Computed values

bare cobalt(0001), bis(ethylcyclopentadienyl)ruthenium adsorbed on a full inhibitor layer of (dimethylamino)trimethylsilane (bound by SiMe3(NMe2) → SiC5H14N* + ½ H2; 2.0 per nm²), less one molecule per cell,, 1.47 nm² cell, gas at 10 Pa / transition-state theory on optB88-vdW//r2SCAN+rVV10 (remark: not checked against measurements; with estimated vibrations) / log10 of the equilibrium fractional coverage by the intact molecule at 250 °C, ignoring reactions: -0.8